Task: estimate the HISS result for an O dangling bond (backed by one Si) with Cl in place of the O near the interface of SiO2 on Si(001) (in the amorphous SiO₂, 4.0 Å away from interface 1) (remark: one site in one model; not checked against measurements).
Answer: passivation reaction energy (negative if exothermic) exchanging atoms with Cl2 molecules and O2 molecules (Fermi level at mid-gap of Si) 0.14 eV